Computed values

Task: estimate the ωB97M-V//r2SCAN+rVV10 result for the reaction O-H* + BuCHCH2 → O-(BuCHCH2·H)* (BuCHCH2 = 1-hexene) on amorphous Al2O3 with 7.2 OH per nm² (1.11 nm² cell) (remark: not checked against measurements; one patch of a glass that a learned potential made; the slab has a lower form).
Answer: ΔE_r for forming the adsorbed products from the non-interacting reactants -1.02 eV

Task: estimate the r2SCAN ΔSCF on r2SCAN+rVV10 geometries result for a C atom (bonded to H and 2 C, and to Ru of the surface; C-C 1.44 Å, C-surface Ru 2.59 Å) of intact adsorbed PhSH on adsorbate-free Ru (0001) facet (surface coverage 0.99 nm⁻²) (remark: its lab check passed, but had no case like this; at best metastable, as a reacted form is lower).
Answer: BE(C 1s) relative to the Fermi edge with single-line experimental calibration 284.70 eV

Q: What does HSE06 ΔSCF on r2SCAN+rVV10 geometries give for an N atom (in C2H7N, which has no bond to the surface; bonded to H and 2 C; donating an H bond to O) of reacted Zr(NMe2)4 (split into C6H18N3Zr (on Hf and O) and C2H7N (with H from the slab, with no bond to the surface)) on OH-terminated m-HfO2(-111) (terminal OH: 2.3 nm⁻², bridging OH: 2.3 nm⁻²) (surface coverage 0.76 nm⁻²) (remark: its lab check passed, but had no case like this; other products may be lower)?
A: The N 1s core ionization energy (relative to the vacuum level of the surface with no adsorbate, calibrated using one experimental peak) is 403.84 eV.

Task: estimate the optB88-vdW//rev-vdW-DF2 result for *CF3C(O)2CHC(CF3)O → *CF2C(O)CHC(CF3)(O)O + *F over Cu(111) (remark: not checked against measurements).
Answer: ΔE_rxn (species adsorbed separately) 0.64 eV

Task: estimate the a collision-limit estimate on CCSD(T)//PBE0-D3(BJ) result for the gas-phase reaction InH2(OiPr) → InH2 + OiPr (remark: not checked against measurements).
Answer: upper bound on log10(k∞/s⁻¹) at 200 °C -19.6, upper bound on log10(k∞/s⁻¹) at 300 °C -13.0 and upper bound on log10(k∞/s⁻¹) at 400 °C -8.4

Q: What does B2GP-PLYP-D3(BJ)//ωB97X-D3(BJ) give for RhCl(PF3)(g) dissociating to RhCl(g) and PF3(g) (remark: not checked against measurements; a ground state's spin is unsure)?
A: The dissociation energy at 0 K is 1.92 eV.

Task: estimate the PBE0-D3(BJ) result for gaseous BFCl2.
Answer: electric dipole moment 0.29 D, HOMO level -9.45 eV, calculated HOMO–LUMO gap 8.34 eV, ZPE 24.3 kJ mol⁻¹, S°(298 K) 287 J/(mol K) and harmonic frequency of the mode with the highest IR intensity 1005 cm⁻¹

Task: estimate the r2SCAN+rVV10 result for the reaction O-H* + InMe3 → O-InMe2* + CH4 (first ligand exchange) on hydroxylated MgO(111), with 13.1 bridging OH per nm² (periodic cell with a 0.91 nm² cross section).
Answer: In–O interatomic distance for the new bond in the product structure 2.29 Å